tetragonal Sn₂TiO₄ in P4₂/mbc, Zr_Sn, 1 in 8 by r2SCAN → substitution energy -2.22 eV
Mg2Al4Ti2SO11 in P1, middle pair by BEEF-vdW (remark: doubtful: it includes the strain energy of another functional's geometry) → interaction energy of the pair (negative for attraction) -0.678 eV